DFT results

r²SCAN predicts that lithium thioantimonate(III) (Li3SbS3) (Pna21) has a formation energy of -1.10 eV atom⁻¹.